Simulation summary

At the rev-vdW-DF2//r²SCAN+rVV10 level, the reaction GaCl3(g) → GaCl2* + Cl* (dissociative adsorption) at the two atoms of one dimer (bare Ge and bare Ge) on otherwise Cl-covered Ge(001)-2×1 (2.56 nm² cell) (remark: not checked against measurements) shows a reaction energy relative to the separated reactants of -1.37 eV.
According to rev-vdW-DF2, the reaction Rh(CH2CHCH2)* → Rh* + CH2CHCH2* on Al/Rh-terminated RhAl(110) (remark: this method puts whole depositions too far uphill) has a reaction energy E_rxn, non-interacting separate adsorbates of 0.28 eV.
At the RPBE//r²SCAN+rVV10 level, the reaction OctSH → C8H17S* + H* (by C-H scission; OctSH = 1-octanethiol) on clean (0001) surface of ruthenium (in-plane cell area 1.57 nm²) (remark: not checked against measurements) shows an E(adsorbed products) − E(separated reactants), with the surface annealed of 0.09 eV.
At the optB88-vdW//r²SCAN+rVV10 level, the reaction [I]* + Hf(NMe2)4 → NMe2* + [I]Hf(NMe2)3 (Hf(NMe2)4 = tetrakis(dimethylamido)hafnium) at a full inhibitor layer of iodoethane (bound by EtI → C2H5* + I*; 2.7 per nm²) on clean (111) surface of copper (in-plane cell area 1.48 nm²) (remark: not checked against measurements) shows a ΔE, separated reactants → separated products of 0.73 eV.
According to rev-vdW-DF2//r²SCAN+rVV10, the reaction [C5H13O2Si]* + Ru(chd)(CO)3 → [C5H13O2Si]Ru(chd)(CO)2* + CO (Ru(chd)(CO)3 = tricarbonyl(1,3-cyclohexadiene)ruthenium) at a full inhibitor layer of trimethoxy(propyl)silane (bound by Si(nPr)(OMe)3 + H* → SiC5H13O2* + CH4O; 2.8 per nm²) on amorphous SiO2 surface bearing 4.1 OH groups per nm² (in-plane cell area 1.45 nm²) (remark: not checked against measurements; one patch of a glass that a learned potential made; the slab has a lower form) has a reaction energy from the separated reactants to the adsorbed products of 1.21 eV and a ΔE, separated reactants → separated products of 1.31 eV.
At the optB88-vdW//r²SCAN+rVV10 level, the reaction Mo(CO)6 → Mo(CO)5* + CO on a-WO3 with 4.1 OH/nm² (W native oxide model) (in-plane cell area 1.46 nm²) (remark: not checked against measurements; one patch of a glass that a learned potential made) shows a reaction energy from the separated reactants to the adsorbed products of 0.09 eV, a ΔE, separated reactants → separated products of 0.40 eV and a gaseous product desorption energy of 0.31 eV.
At the r²SCAN+rVV10//rev-vdW-DF2 level, MoO* + * → Mo* + O* on Mo(321), with * a surface site (remark: this method puts whole depositions too far uphill) shows a reaction energy E_rxn, non-interacting separate adsorbates of 0.22 eV.
According to r²SCAN+rVV10, the reaction Ru(PhEt)(Et-chd) → Ru(PhEt)* + Et-chd (Ru(PhEt)(Et-chd) = (1-ethyl-1,4-cyclohexadiene)(ethylbenzene)ruthenium) on Si(100)-(2×1):H with one H per dimer atom (in-plane cell area 1.18 nm²) (remark: not checked against measurements; other bonds change too) has a ΔE, separated reactants → separated products of -0.63 eV.
According to rev-vdW-DF2//r²SCAN+rVV10, the reaction O-H* + HfBr4 → O-HfBr3* + HBr (first ligand exchange) on hydroxylated monoclinic HfO2(-111), with 2.3 terminal OH and 2.3 bridging OH per nm² (1.31 nm² cell) (remark: not checked against measurements; other bonds change too) has an energy of reaction between isolated reactants and isolated products of -1.49 eV, an E_rxn with the gaseous product still adsorbed, relative to the separated reactants of -2.06 eV and a ΔE_des of the gaseous product of 0.58 eV.
At the rev-vdW-DF2 level, the reaction CH* → C* + H* on Mo/Si-terminated tetragonal MoSi2(110) (remark: not checked against measurements) shows a reaction energy E_rxn, non-interacting separate adsorbates of 0.88 eV.
At the optB88-vdW//rev-vdW-DF2 level, the reaction SiH3CH3* → CH3* + SiH3* on Si-terminated C49-TiSi2(021) (axes a < c < b) (remark: not checked against measurements) shows a reaction energy E_rxn, non-interacting separate adsorbates of -1.02 eV.
At the rev-vdW-DF2 level, the reaction Al(CH3CH(CH2)CH3)3Cl* + Ni(tmeda)Cl* → Ni(CH3CH(CH2)CH3)(tmeda)Cl* + Al(CH3CH(CH2)CH3)2Cl* on Al/Ni-terminated NiAl(110) (tmeda: tetramethylethylenediamine) (remark: this method puts whole depositions too far uphill) shows a reaction energy E_rxn, non-interacting separate adsorbates of 0.29 eV.
According to r²SCAN+rVV10//rev-vdW-DF2, splitting of chemisorbed CH2OH into adsorbed HCHO and a hydrogen adatom on Al-terminated Al3Ti(110) (remark: not checked against measurements) has a reaction energy E_rxn, non-interacting separate adsorbates of -0.32 eV.
At the optB88-vdW//rev-vdW-DF2 level, the reaction Ni(tmeda)Cl2* + Si(CH3)3* → Ni(tmeda)Cl* + SiCl(CH3)3* on Ni(111) (tmeda: tetramethylethylenediamine) (remark: this method puts whole depositions too far uphill) shows a reaction energy E_rxn, non-interacting separate adsorbates of -0.45 eV.
At the r²SCAN+rVV10//rev-vdW-DF2 level, the step in which adsorbed CH2CH and adsorbed O react to give adsorbed CH2C and adsorbed OH on Rh(211) (remark: not checked against measurements; the slab's lower magnetic state isn't used) shows a reaction energy E_rxn, non-interacting separate adsorbates of -0.69 eV.
At the r²SCAN on r²SCAN+rVV10 geometries level, the reaction Si-O + HCl → Si-Cl + H-O of one molecule with one Si-O bond in organosilicate glass (SiCOH) with one methyl group to each Si (modelled as Si22C22O33H66) (mean over 3 typical bonds) (remark: the same calculation in r2SCAN+rVV10 missed its lab check on reaction energies; the glass is a bond-switching model) shows a net reaction energy E_rxn (reference: molecule in vacuum and empty glass matrix, negative values favorable) of 0.51 eV.
According to RPBE//r²SCAN+rVV10, the reaction C6H13S* + H2O → HexSH + OH* at a full inhibitor layer of hexanethiol (bound by HexSH → C6H13S* + ½ H2; 6.1 per nm²) on clean (110) surface of tungsten (in-plane cell area 1.48 nm²) (remark: r2SCAN+rVV10 missed its lab check on layers' densities and losses; the reference surface relaxed to a lower form) has a reaction energy from the separated reactants to the adsorbed products of 1.38 eV, a ΔE, separated reactants → separated products of -0.25 eV and a gaseous product desorption energy of -1.63 eV.
At the r²SCAN on r²SCAN+rVV10 geometries level, the reaction Si-O + HCl → Si-Cl + H-O of one molecule with one Si-O bond in porous OSG (SiCOH) with CH3/Si = 2/3 (Si27C18O45H54 cell) (for one representative 1.61 Å Si–O bond, attacked Si coordinated by 4 O, leaving O by 2 Si, Si–O–Si angle 149°) (remark: the same calculation in r2SCAN+rVV10 missed its lab check on reaction energies; the glass is a bond-switching model) shows a net reaction energy E_rxn (reference: molecule in vacuum and empty glass matrix, negative values favorable) of 0.82 eV.
According to rev-vdW-DF2, SiH2N(CH3)2 dissociation into N(CH3)2 and SiH2 on the Si-terminated (011) surface of IrSi (lattice axes b < a < c) (remark: not checked against measurements) has a reaction energy E_rxn, non-interacting separate adsorbates of 0.43 eV.
According to ωB97M-V//r²SCAN+rVV10, the reaction O-H* + WF6 → O-WF5* + HF (first ligand exchange) on amorphous InGaZnO4 with 6.9 OH groups per square nanometer (in-plane supercell area 1.16 nm²) (remark: not checked against measurements; one patch of a glass that a learned potential made) has an E(separated products, best site found) − E(separated reactants) of -1.20 eV.
According to optB88-vdW//r²SCAN+rVV10, the reaction [C6H5S]* + Mo(CO)6 → [C6H5S]Mo(CO)5* + CO at a full inhibitor layer of benzenethiol (bound by PhSH + NH2* → C6H5S* + NH3; 3.4 per nm²) on a-Si3N4 with an areal density of 4.3 per nm² for NH2 and 4.3 per nm² for NH (in-plane cell area 1.16 nm²) (remark: not checked against measurements; its edge-sharing tetrahedra may be unusually reactive; one patch of a glass that a learned potential made; the slab has a lower form) has a reaction energy from the separated reactants to the adsorbed products of 1.45 eV.
At the rev-vdW-DF2//r²SCAN+rVV10 level, the reaction OH* + EtSH → SEt* + H2O (surface group's replacement) on hydroxylated hexagonal La2O3(0001), with 10.0 OH per nm² (1.20 nm² cell) (remark: not checked against measurements; the product isn't quite the equation's) shows an energy of reaction between isolated reactants and isolated products of -0.15 eV, an E_rxn with the gaseous product still adsorbed, relative to the separated reactants of -0.71 eV and a ΔE_des of the gaseous product of 0.56 eV.
According to r²SCAN+rVV10//rev-vdW-DF2, the reaction Ta(CH3)Cl* → Ta(CH3)* + Cl* on N-terminated ε-TaN(10-11) (remark: this method puts whole depositions too far uphill) has a reaction energy E_rxn, non-interacting separate adsorbates of 0.07 eV.
According to optB88-vdW//rev-vdW-DF2, the reaction cyclo[CCHCHCHCHCH]* → cyclo[CCCHCHCHCH]* + H* on Ir(111) (remark: not checked against measurements) has a reaction energy E_rxn, non-interacting separate adsorbates of 0.09 eV.
At the rev-vdW-DF2 level, splitting of chemisorbed SiH3F into adsorbed SiH2F and a hydrogen adatom on Si-terminated NiSi2(111) (remark: not checked against measurements) shows a reaction energy E_rxn, non-interacting separate adsorbates of -0.67 eV.
At the RPBE//rev-vdW-DF2 level, the reaction Rh(acac)(CO)2* → Rh(CO)2* + acac* on Si-terminated MnP-type RhSi(011) (axes b < a < c) (acac: acetylacetonate) (remark: this method puts whole depositions too far uphill) shows a reaction energy E_rxn, non-interacting separate adsorbates of -0.64 eV.
According to rev-vdW-DF2, H transfer from adsorbed CH2CHCHCCH2 to the Ni/Si-terminated NiSi(010) surface (unit cell with b < a < c) to give CH2CCHCCH2* and H* (remark: not checked against measurements) has a reaction energy E_rxn, non-interacting separate adsorbates of 0.04 eV.
At the optB88-vdW//r²SCAN+rVV10 level, the reaction [C2H3O2]* + Mo(cht)(CO)3 → [C2H3O2]Mo(cht)(CO)2* + CO (Mo(cht)(CO)3 = tricarbonyl(cycloheptatriene)molybdenum) at a full inhibitor layer of acetic acid (bound by AcOH + OH* → C2H3O2* + H2O; 5.4 per nm²), less one molecule per cell, on amorphous Al2O3 surface bearing 7.2 OH groups per nm² (in-plane cell area 1.11 nm²) (remark: not checked against measurements; one patch of a glass that a learned potential made; the reference layer relaxed to a lower form; the slab has a lower form) shows a reaction energy from the separated reactants to the adsorbed products of 0.15 eV and a ΔE, separated reactants → separated products of 0.52 eV.
According to RPBE//rev-vdW-DF2, the reaction CH2CHCH2* → CH2CH* + CH2* on Si-terminated PtSi(011) (axes b < a < c) (remark: not checked against measurements) has a reaction energy E_rxn, non-interacting separate adsorbates of 0.71 eV.
At the r²SCAN+rVV10//rev-vdW-DF2 level, the reaction AlH3I* + TaI4* → TaHI4* + AlH2I* on the Al-terminated Al3Ta(110) surface (remark: this method puts whole depositions too far uphill) shows a reaction energy E_rxn, non-interacting separate adsorbates of -0.06 eV.
At the optB88-vdW//rev-vdW-DF2 level, the loss of one I atom from adsorbed SiHI to the Co/Si-terminated CoSi(100) surface, leaving SiH* and I* (remark: not checked against measurements; a bond is so stretched that an adsorbate may be little more than its pieces) shows a reaction energy E_rxn, non-interacting separate adsorbates of 0.17 eV.
According to ωB97M-V//r²SCAN+rVV10, the reaction [C4H9O3P]H* + MoO2Cl2 → [C4H9O3P]MoO2Cl* + HCl at a full inhibitor layer of butylphosphonic acid (bound by BuPO3H2 + OH* → PC4H10O3* + H2O; 3.4 per nm²) on amorphous TiO2 surface bearing 4.1 OH groups per nm² (in-plane cell area 1.46 nm²) (remark: not checked against measurements; a chelated product may be lower; one patch of a glass that a learned potential made; the separated products may be too high) has a ΔE, separated reactants → separated products of 0.31 eV.